## wurtzite cadmium telluride
WC results
lowest zone-center optical phonon frequency (negative if imaginary): 22.30 cm-1